First-principles data

Formula; Space group; Method; Result
orthorhombic Sr2CdAs2; Cmc21; DFT-r2SCAN; "density 5.01 g/cm³; energy above competing phases -77 meV/atom; cohesive energy 3.23 eV/atom"
spinel LiCr2O4; -; r²SCAN+U; "density 4.21 g/cm³; states at Fermi level 0.591 per eV per atom"